When Ta2WS4Se2 (space group P-6m2) is calculated with vdW-DF2, the theoretical band gap is 0.00 eV. When C8H6F3NO (space group P-1) is calculated with r2SCAN+D3(BJ), the theoretical band gap is 3.80 eV. As measured, Ga5Gd3O12 (Ia-3d) has a band gap of 5.7 eV (garnet, 298 K). When Ga5Gd3O12 (space group Ia-3d) is calculated with DFT-HSE06, the theoretical band gap is 5.07 eV. In the lab, VO2 (phase not stated) shows a band gap of 0.6 eV (insulating phase). When rutile VO2 (up-up-down-down spin configuration) is calculated with PBEsol+SOC, the theoretical band gap is 0.00 eV. We ran DFT (LDA) on Al3Ir (space group P63/mmc) and found that its theoretical band gap is 0.00 eV. When TiIn2RbCl6 (space group R3) (+1.5% (0001) biaxial strain, out-of-plane dimension fixed) is calculated with DFT-HSE06 (remark: doubtful: the run may have ended in a false, metastable or unconverged electronic or spin state), the theoretical band gap is 0.00 eV. We ran DFT-PBEsol on PtHfSr2O6 (space group C2/m) (20 GPa) and found that its theoretical band gap is 2.05 eV. We ran PBEsol+DMFT on SnFeNa2Se4 (space group I-4) (remark: not the ground state) and found that its theoretical band gap is 0.58 eV. We ran DFT-HSE06 on TaNb2MoW12 (space group Fmmm) (at 16 GPa) and found that its theoretical band gap is 0.00 eV. When ZnMg3SeS2Te (space group Pmm2) (Pmm2 ordered phase, 29% dissimilar pairs) is calculated with Hartree-Fock, the theoretical band gap is 8.22 eV. We ran DFT-HSE06 on ZnCdMg2S4 (space group P3m1) (P3m1 ordered phase, 10% dissimilar pairs) and found that its theoretical band gap is 3.04 eV. When NbTaI6Br2 (space group C2) (+1.5% strain along [010], no Poisson relaxation) is calculated with DFT (LDA), the theoretical band gap is 0.35 eV. When V2Hf2SiGe (space group Cmmm) is calculated with DFT-r2SCAN, the theoretical band gap is 0.00 eV. Measurements on CdF2 (Fm-3m) find a band gap of 8.0 eV (approximate value). When cotunnite-type CdF2 is calculated with DFT-HSE06, the theoretical band gap is 4.81 eV. We ran DFT-PBEsol on Cr3GaTiSe8 (space group R3m) (spins 120° order) and found that its theoretical band gap is 0.34 eV. When Y4CaSrO8 (space group Amm2) (-2.4% equibiaxial strain in (001)) is calculated with DFT-HSE06, the theoretical band gap is 4.51 eV. When Ga6HgCa (space group P4/mmm) (5 GPa) is calculated with BEEF-vdW, the theoretical band gap is 0.00 eV. We ran r2SCAN+D3(BJ) on La2SnBr2 (space group R-3m) (on the lattice of La2SnI2) and found that its theoretical band gap is 0.59 eV. When Pd3ScIn2 (space group P4/mmm) is calculated with DFT-HSE06, the theoretical band gap is 0.00 eV. We ran DFT-HSE06 on WNb12O33 (space group C2) (-1% equibiaxial strain in (100)) and found that its theoretical band gap is 3.57 eV. When Fe3Ta2Zr (space group P4/mmm) (spin-unpolarized) is calculated with DFT-HSE06, the theoretical band gap is 0.00 eV. When SrNa2SiSe4 (space group I-42m) is calculated with DFT-HSE06, the theoretical band gap is 3.18 eV. In the lab, Kr (solid, Fm-3m) at ambient pressure shows a band gap of 11.7 eV. We ran HSE06+D3 on Kr (space group Fm-3m) (4.5 GPa) and found that its theoretical band gap is 9.06 eV. When TiWSSe3 (space group C2/m) is calculated with GFN1-xTB (tight binding), the theoretical band gap is 0.00 eV. When Rb4BeAsP (space group P1) is calculated with DD-RSH-CAM, the theoretical band gap is 2.11 eV. When PuS (Fm-3m) is measured, the band gap is 0.24 eV. We ran HSEsol on PuS (space group Pm-3m) and found that its theoretical band gap is 0.00 eV. When Bi2FeZr3Hf3 (space group P-62m) is calculated with TPSS, the theoretical band gap is 0.00 eV. We ran r2SCAN+SOC on GaAlZn2Au4La2 (space group C222) and found that its theoretical band gap is 0.00 eV. When AgPd5 (space group C2/m) (+2% (001) biaxial strain, out-of-plane dimension fixed) is calculated with DFT (LDA), the theoretical band gap is 0.00 eV. We ran LAK on HfY3N4 (space group Cmmm) and found that its theoretical band gap is 0.00 eV. We ran DD-r2SCANH on SiCl4 (space group I-43m) and found that its theoretical band gap is 10.05 eV. When Ga2CuS4 (space group P-3m1) is calculated with rVV10+SOC, the theoretical band gap is 0.00 eV.